Simulation summary

Q: What does r²SCAN+rVV10//rev-vdW-DF2 give for Ir(CH2CHCH2)3 adsorbed on the Ir(111) surface precovered with 7.4 × 10^14 O atoms/cm² (1.61 nm² cell) (remark: the same calculation in rev-vdW-DF2 missed its lab check on clean surfaces; it binds differently on the clean surface)?
A: The adsorption energy penalty vs. the clean surface (positive = weaker binding) is 0.10 eV.

Task: estimate the RPBE//rev-vdW-DF2 result for MoOCl4 adsorbed on Si-terminated Mo3Si(110) precovered with 7.4 Cl per nm² (1.35 nm² cell) (remark: the same calculation in rev-vdW-DF2 missed its lab check on clean surfaces; the layer rearranges into a higher form than its reference, and a lower one may exist; it binds differently on the clean surface).
Answer: adsorption energy penalty vs. the clean surface (positive = weaker binding) 2.12 eV

Q: What does RPBE//rev-vdW-DF2 give for MoO2Br2* on N(CH3)2-precovered Si-terminated t-MoSi2(112) (4.0 N(CH3)2 per nm²) (1.24 nm² cell) (remark: the same calculation in rev-vdW-DF2 missed its lab check on clean surfaces; the surface itself rearranges; an adsorbed state may be short-lived)?
A: The adsorption energy penalty vs. the clean surface (positive = weaker binding) is 1.61 eV.

Task: estimate the RPBE//rev-vdW-DF2 result for CH3CHCH2(ads) on (Al,Rh)-terminated RhAl(110) with Al(CH3)(ads) already present at 5.9 nm⁻² (1.01 nm² cell) (remark: the same calculation in rev-vdW-DF2 missed its lab check on clean surfaces; it binds differently on the clean surface).
Answer: adsorption energy penalty vs. the clean surface (positive = weaker binding) 0.30 eV

Q: What does RPBE//rev-vdW-DF2 give for SiCl4 adsorbed on Co/Si-terminated CoSi(100) precovered with 3.2 Me-amd per nm² (1.56 nm² cell, Me-amd: N,N'-dimethylacetamidinate) (remark: the same calculation in rev-vdW-DF2 missed its lab check on clean surfaces; the layer has a lower arrangement that the search missed; the clean surface's cell may differ in width; it binds differently on the clean surface)?
A: The adsorption energy penalty vs. the clean surface (positive = weaker binding) is -0.28 eV.

Q: What does rev-vdW-DF2 give for Rh(acac)(cod) adsorbed on Rh(211) precovered with 11.2 B per nm² (1.78 nm² cell, acac: acetylacetonate, cod: 1,5-cyclooctadiene) (remark: this method missed its lab check on clean surfaces; the surface itself rearranges; the clean surface was searched harder than the layer; it binds differently on the clean surface)?
A: The adsorption energy penalty vs. the clean surface (positive = weaker binding) is 0.52 eV.

Task: estimate the rev-vdW-DF2 result for SiH3N(CH3)2 adsorbed on Si-terminated PtSi(011) (axes b < a < c) precovered with 3.8 CH2CHCH2 per nm² (1.58 nm² cell) (remark: this method missed its lab check on clean surfaces; it binds differently on the clean surface).
Answer: adsorption energy penalty vs. the clean surface (positive = weaker binding) 0.94 eV

Q: What does optB88-vdW//rev-vdW-DF2 give for Al(CH3)2 adsorbed on Al-terminated θ-CuAl2(001) precovered with 1.1 iPr-amd per nm² (1.83 nm² cell, iPr-amd: N,N'-diisopropylacetamidinate) (remark: the same calculation in rev-vdW-DF2 missed its lab check on clean surfaces; the clean surface's cell may differ in width)?
A: The adsorption energy penalty vs. the clean surface (positive = weaker binding) is -0.07 eV.

Q: What does rev-vdW-DF2 give for HCl adsorbed on Mo(321) precovered with 7.2 Cl per nm² (1.11 nm² cell) (remark: this method missed its lab check on clean surfaces; an adsorbed state may be short-lived; it binds differently on the clean surface)?
A: The adsorption energy penalty vs. the clean surface (positive = weaker binding) is 0.19 eV.

Task: estimate the rev-vdW-DF2 result for Si2H6 adsorbed on Ni/Si-terminated NiSi(111) precovered with 1.9 (EtCp) per nm² (1.54 nm² cell) (remark: this method missed its lab check on clean surfaces; an adsorbed state may be short-lived; the clean surface's cell may differ in width; it binds differently on the clean surface).
Answer: adsorption energy penalty vs. the clean surface (positive = weaker binding) -0.01 eV

Q: What does RPBE//rev-vdW-DF2 give for Al(CH3)2Cl adsorbed on Al/Ni-terminated NiAl(110) precovered with 3.0 Me-amd per nm² (1.64 nm² cell, Me-amd: N,N'-dimethylacetamidinate) (remark: the same calculation in rev-vdW-DF2 missed its lab check on clean surfaces; the clean surface's cell may differ in width; it binds differently on the clean surface)?
A: The adsorption energy penalty vs. the clean surface (positive = weaker binding) is 0.57 eV.

Task: estimate the RPBE//rev-vdW-DF2 result for HI adsorbed on Si-terminated MnP-type RhSi(011) (axes b < a < c) precovered with 8.8 I per nm² (1.58 nm² cell) (remark: the same calculation in rev-vdW-DF2 missed its lab check on clean surfaces; an adsorbed state may be short-lived; it binds differently on the clean surface).
Answer: adsorption energy penalty vs. the clean surface (positive = weaker binding) 0.03 eV

Q: What does r²SCAN+rVV10//rev-vdW-DF2 give for a chemisorbed O atom on acac-modified Ru(10-15) (ligand density 1.8 nm⁻²) (1.69 nm² cell, acac: acetylacetonate) (remark: the same calculation in rev-vdW-DF2 missed its lab check on clean surfaces; the clean surface's cell may differ in width)?
A: The adsorption energy penalty vs. the clean surface (positive = weaker binding) is -0.31 eV.

Q: What does optB88-vdW//rev-vdW-DF2 give for HCl adsorbed on Si-terminated NiSi2(111) precovered with 15.6 Ni per nm² (1.15 nm² cell) (remark: the same calculation in rev-vdW-DF2 missed its lab check on clean surfaces; it binds differently on the clean surface)?
A: The adsorption energy penalty vs. the clean surface (positive = weaker binding) is -0.18 eV.

Q: What does r²SCAN+rVV10//rev-vdW-DF2 give for HI on the Si-terminated IrSi(011) surface (axes b < a < c) with a precoverage of 8.9 I per nm² (1.57 nm² cell) (remark: the same calculation in rev-vdW-DF2 missed its lab check on clean surfaces; an adsorbed state may be short-lived; it binds differently on the clean surface)?
A: The adsorption energy penalty vs. the clean surface (positive = weaker binding) is 0.12 eV.

Task: estimate the r²SCAN+rVV10//rev-vdW-DF2 result for Al(C2H5)3 adsorbed on Al-terminated RuAl(100) precovered with 1.9 chd per nm² (1.61 nm² cell, chd: 1,3-cyclohexadiene) (remark: the same calculation in rev-vdW-DF2 missed its lab check on clean surfaces; the clean surface's cell may differ in width).
Answer: adsorption energy penalty vs. the clean surface (positive = weaker binding) -0.05 eV

Task: estimate the r²SCAN+rVV10//rev-vdW-DF2 result for SiH3SiH2 adsorbed on Ni-terminated δ-Ni2Si(100) (axes b < a < c) precovered with 5.7 Cl per nm² (1.05 nm² cell) (remark: the same calculation in rev-vdW-DF2 missed its lab check on clean surfaces; the layer rearranges into a higher form than its reference, and a lower one may exist; an adsorbate has partly split; a bond is so stretched that an adsorbate may be little more than its pieces).
Answer: adsorption energy penalty vs. the clean surface (positive = weaker binding) 1.07 eV

Task: estimate the RPBE//rev-vdW-DF2 result for Si2H6 on O-precovered (13.4 O/nm²) Ru/Si-terminated CsCl-type RuSi(110) (0.97 nm² cell) (remark: the same calculation in rev-vdW-DF2 missed its lab check on clean surfaces; the surface itself rearranges; it may split as it lands; an adsorbate has partly split; the layer has a lower arrangement that the search missed; may include a further rebuilding of the surface; it binds differently on the clean surface).
Answer: adsorption energy penalty vs. the clean surface (positive = weaker binding) 2.02 eV

Q: What does RPBE//rev-vdW-DF2 give for Co(EtCp)2 adsorbed on Si-terminated CoSi2(111) precovered with 16.1 Si per nm² (1.49 nm² cell) (remark: the same calculation in rev-vdW-DF2 missed its lab check on clean surfaces; includes a transfer of charge that depends on the cell, and is probably overstated; it binds differently on the clean surface)?
A: The adsorption energy penalty vs. the clean surface (positive = weaker binding) is 0.18 eV.

Q: What does rev-vdW-DF2 give for SiH2I2 adsorbed on Si-terminated TaSi2(10-12) precovered with 9.2 Cl per nm² (1.53 nm² cell) (remark: this method missed its lab check on clean surfaces; the surface itself rearranges; the layer rearranges into a lower form than its reference; it may split as it lands; an adsorbed state may be short-lived; may include a further rebuilding of the surface; the layer is metastable; it binds differently on the clean surface)?
A: The adsorption energy penalty vs. the clean surface (positive = weaker binding) is 0.81 eV.

Q: What does optB88-vdW//rev-vdW-DF2 give for Ti(C6H6)2 on Si-terminated C54 TiSi2(111) with 5.5 preadsorbed I atoms per nm² (1.82 nm² cell) (remark: the same calculation in rev-vdW-DF2 missed its lab check on clean surfaces; it binds differently on the clean surface)?
A: The adsorption energy penalty vs. the clean surface (positive = weaker binding) is -0.26 eV.

Q: What does optB88-vdW//rev-vdW-DF2 give for NbI5 adsorbed on Si-terminated NbSi2(10-12) precovered with 5.2 I per nm² (1.53 nm² cell) (remark: the same calculation in rev-vdW-DF2 missed its lab check on clean surfaces; it may split as it lands; an adsorbed state may be short-lived; it binds differently on the clean surface)?
A: The adsorption energy penalty vs. the clean surface (positive = weaker binding) is 2.04 eV.

Q: What does r²SCAN+rVV10//rev-vdW-DF2 give for Al(CH3)2 adsorbed on Al-terminated Al3Ta(110) precovered with 17.2 F per nm² (1.4 nm² cell) (remark: the same calculation in rev-vdW-DF2 missed its lab check on clean surfaces; the surface itself rearranges; the layer rearranges into a lower form than its reference; may include a further rebuilding of the surface; the layer is metastable; it binds differently on the clean surface)?
A: The adsorption energy penalty vs. the clean surface (positive = weaker binding) is -0.69 eV.

Task: estimate the RPBE//rev-vdW-DF2 result for WO2 on Si-terminated tetragonal WSi2(112) with 12.9 preadsorbed O atoms per nm² (1.24 nm² cell) (remark: the same calculation in rev-vdW-DF2 missed its lab check on clean surfaces; the surface itself rearranges; the layer rearranges into a higher form than its reference, and a lower one may exist; may include a further rebuilding of the surface; the clean surface was searched harder than the layer).
Answer: adsorption energy penalty vs. the clean surface (positive = weaker binding) 1.95 eV